According to PBEsol, Y3BiO4Se2 (Amm2) (+1% biaxial strain in the (010) plane, other dimensions held) has an energy relative to the unstrained structure of 1.929 meV per atom and an average in-plane stress (σxx + σyy)/2 (tensile > 0) of 1.951 GPa.
According to PBE+D3(BJ), chalcopyrite zinc germanium arsenide (-1.5% biaxial (110) strain at constant perpendicular cell length) has an energy relative to the unstrained structure of 5.182 meV per atom and an average in-plane stress (σxx + σyy)/2 (tensile > 0) of -2.531 GPa.
According to PET-OMAD-S (machine-learned potential), Ba2SnTiO6 (#123) (under biaxial strain of +0.8% in the (001) plane) has an energy relative to the unstrained structure of 1.646 meV per atom and an average in-plane stress (σxx + σyy)/2 (tensile > 0) of 2.434 GPa.
At the PBE+D3(BJ) level, ordered Cd0.5Hg0.5Se (#115) (under biaxial strain of +0.5% in the (001) plane) shows an energy relative to the unstrained structure of 0.107 meV per atom and an average in-plane stress (σxx + σyy)/2 (tensile > 0) of 0.144 GPa.
According to PET-OMAD-S+D3(BJ) (machine-learned potential), Cu3VSe2S2 (Cmm2) (-1.2% biaxial strain in the (010) plane) has an energy relative to the unstrained structure of 1.716 meV per atom and an average in-plane stress (σxx + σyy)/2 (tensile > 0) of -1.232 GPa.
At the PET-OMat-S (machine-learned potential) level, WGeSi (#107) (under biaxial strain of -3% in the (001) plane) shows an energy relative to the unstrained structure of 37.20 meV per atom and an average in-plane stress (σxx + σyy)/2 (tensile > 0) of -14.10 GPa.
At the PET-OMAD-S+D3(BJ) (machine-learned potential) level, CdZn2Te3 (#20) (under biaxial strain of +2.25% in the (100) plane) shows an energy relative to the unstrained structure of 4.832 meV per atom and an average in-plane stress (σxx + σyy)/2 (tensile > 0) of 1.144 GPa.
At the PBEsol level, In3P2As (#9) (+1% strain applied along the [001] axis) shows an energy relative to the unstrained structure of 0.617 meV per atom and a uniaxial stress (tension positive) of 0.824 GPa.